Calculated properties

Ba2PdO3 (Immm)
functional: r2SCAN
calculated band gap: 0.29 eV